Computed values

According to r²SCAN+rVV10, the etch step (*N)2(*NH)SiCl + HCl(g) → (*N)(*NH)SiCl2 + *NH (HCl breaking the Si-N back bond (to *N)) on Cl/NH-terminated β-Si3N4(0001) (6.0 Cl/nm², 6.0 NH/nm²) (lateral cell size: 1.50 nm²) (remark: not checked against measurements; the product is barely a minimum) has a reaction energy (from the separated reactants to the product) of 2.56 eV.
At the r²SCAN+rVV10//rev-vdW-DF2 level, the reaction HCOOH* → HCO* + OH* on Ir(111) precovered with 3.9 CO per nm² (1.03 nm² cell) (remark: not checked against measurements) shows a reaction energy (each species adsorbed separately) of 0.17 eV.
According to r²SCAN+rVV10, the reaction Hf-O + H2 → Hf-H + H-O of one molecule with one Hf-O bond in glassy Hf2Si2O5N2 (one representative bond, d(Hf–O) = 2.11 Å, attacked Hf bound to 4 O + 2 N, leaving O to 1 Si + 2 Hf, angles to the bond at O = 97°, 100°) (remark: this method missed its lab check on reaction energies; a learned potential made the glass; other bonds change too; the search is unsure in glasses with a metal; the search may have missed a lower form) has a reaction energy (from the free gas and the empty glass, negative if favourable) of 2.35 eV.
At the r²SCAN+rVV10//rev-vdW-DF2 level, the surface reaction SiH4(ads) → SiH3(ads) + H(ads) on Co/Si-terminated CoSi(100) initially covered with CH2CHCH2 at 3.4 per nm² (periodic surface cell of 1.17 square nanometres) (remark: not checked against measurements; the layer rearranges into a higher form than its reference, and a lower one may exist; it may split as it lands; the slab's lower magnetic state isn't used) shows a reaction energy (each species adsorbed separately) of -0.36 eV.
According to RPBE//rev-vdW-DF2, the reaction ScBr* → Sc* + Br* on Sc/Si-terminated ScSi(010) (axes c < a < b) (remark: this method puts whole depositions too far uphill) has a reaction energy (each species adsorbed separately) of 0.49 eV.
At the r²SCAN+rVV10 level, the etch step (*As)2(*AsH)InF → the surface without it + InF(g) (InF leaving; once the site has reacted with 1 HF) on pristine InAs(110) surface (in-plane supercell area: 1.57 nm2) (remark: not checked against measurements; it's only for a move to another site) shows a reaction energy (to the adsorbed products, before desorption) of 1.48 eV.
At the r²SCAN+rVV10//rev-vdW-DF2 level, the reaction HfCp2(NH)* → HfCp(NH)* + (Cp)* on Hf/N-terminated HfN(100) (remark: this method puts whole depositions too far uphill; an adsorbate's ring lies on the surface, and has nearly left its metal) shows a reaction energy (each species adsorbed separately) of -0.26 eV.
At the r²SCAN+rVV10 level, the reaction SiH2Cl* → SiH2* + Cl* (decomposition of an adsorbed fragment; the group's Cl moves to a surface Ge atom that is three or more bonds from its site, and its Si atom bonds to a surface Ge atom that is two bonds from its site) at the two atoms of one dimer (Ge-SiH2Cl and Ge-Cl) on clean Ge(001)-(2×1) apart from the reaction site (2.56 nm² simulation cell) (remark: not checked against measurements; the reference surface relaxed to a lower form) shows a reaction energy (to the product, at the best site found) of 0.02 eV.
At the RPBE//rev-vdW-DF2 level, the reaction HI* → H* + I* on Rh(111) precovered with 7.0 Cl per nm² (1.01 nm² cell) (remark: not checked against measurements; an adsorbed state may be short-lived) shows a reaction energy (each species adsorbed separately) of -0.87 eV.
At the optB88-vdW//rev-vdW-DF2 level, the reaction Mo(N(CH3)2)3(NH)* → Mo(N(CH3)2)2(NH)* + N(CH3)2* on Mo/N-terminated β-Mo2N(001) (remark: this method puts whole depositions too far uphill) shows a reaction energy (each species adsorbed separately) of 0.13 eV.
At the optB88-vdW//rev-vdW-DF2 level, *Ru(CH3)F4 + *H → *RuF4 + *CH4 on the mixed Al/Ru-terminated RuAl(110) surface (remark: this method puts whole depositions too far uphill) shows a reaction energy (each species adsorbed separately) of -0.32 eV.
At the r²SCAN+rVV10 level, the reaction H* + H* → H2(g) (recombinative desorption) at two top atoms that face each other across a trough (Ge-H and Sn-H) on hydrogen-covered germanium (110) surface (1.36 nm² simulation cell) (remark: not checked against measurements) shows a reaction energy (to the separated products) of 1.33 eV, a reaction energy (to the adsorbed products, before desorption) of 1.29 eV and a desorption energy of the gaseous product of 0.04 eV.
At the RPBE//rev-vdW-DF2 level, loss of one H atom from adsorbed CH2OH to the surface, forming HCHO* and H*, on Al-terminated NiAl(100) (remark: not checked against measurements) shows a reaction energy (each species adsorbed separately) of -0.82 eV.
According to rev-vdW-DF2, the forward step Co(CH3N(CH2)CH2CH2N(CH3)CH3)* → Co* + CH3N(CH2)CH2CH2N(CH3)CH3* on the mixed Co/Si-terminated CoSi2(110) surface (remark: this method puts whole depositions too far uphill) has a reaction energy (each species adsorbed separately) of -0.55 eV.
According to rev-vdW-DF2, the surface reaction MoCl5_ad → MoCl4_ad + Cl_ad on Si-terminated MoSi2(112) (tetragonal phase) in the presence of 19.4 coadsorbed Mo per nm² (periodic surface cell of 1.24 square nanometres) (remark: this method puts whole depositions too far uphill; the surface itself rearranges; the layer rearranges into a lower form than its reference; an adsorbed state may be short-lived; it may split as it lands) has a reaction energy (each species adsorbed separately) of -1.73 eV.
At the rev-vdW-DF2//r²SCAN+rVV10 level, the reaction O-H* + O-Al(acac)2* → (O)2Al(acac)* + Hacac (later ligand exchange; following O-H* + Al(acac)3 → O-Al(acac)2* + Hacac; the grafted Al is bonded to one O and two OH of the surface) on hydroxylated α-Al2O3(0001), with 15.3 bridging OH per nm² (computational cell spanning 1.37 nm^2) (remark: not checked against measurements) shows a reaction energy (to the separated products) of 1.67 eV, a reaction energy (to the separated products, at the best site found) of 0.95 eV, a reaction energy (to the adsorbed products, before desorption) of 0.40 eV and a desorption energy of the gaseous product of 1.28 eV.